First-principles data

Q: What does ωB97M-V//r²SCAN+rVV10 give for the reaction O-AlEt2* + OH → O-AlEt(OH)* + Et (ligand's substitution by a radical; following O-H* + AlEt3 → O-AlEt2* + C2H6; the grafted Al is bonded to one O and one OH of the surface) on α-cristobalite SiO2(101) with 4.9 single Si-OH groups per nm² (1.63 nm² simulation cell) (remark: not checked against measurements; the surface has already gained unpaired spins)?
A: The activation barrier relative to the adsorbed state is -0.03 eV.